Within HISS+SOC, TaPt2 (space group I4/mmm, tetragonal) is found to have a density of states within about 0.2 eV of the Fermi level of 0.279 states/eV per atom and a mean Fermi velocity of 6.490 10⁵ m/s.
Within r2SCAN+D3(BJ)-ATM, ZrTiMoPd (space group F-43m, cubic) (same cell size and shape as ZrTiMoCu) is found to have a density of states within about 0.2 eV of the Fermi level of 0.435 states/eV per atom, a mean Fermi velocity of 3.956 10⁵ m/s, a Drude plasma energy (mean over directions) of 3.611 eV and a resistivity times mean free path, ρλ (mean over directions) of 17.19 10⁻¹⁶ Ω m².